Simulation summary

PBE gives ordered Si0.5Ge0.5C7 [Imm2, #44] (biaxially strained by +1.5% in the (001) plane) a calculated minimum direct energy gap of 1.702 eV.